Simulation summary

Rb₂AgTaSe₄ in Fddd by r²SCAN+rVV10 => heat of formation -1.08 eV/atom
Hf₂MnFe₄Pt in Fd3̄m by DFT (r2SCAN) => heat of formation -0.19 eV/atom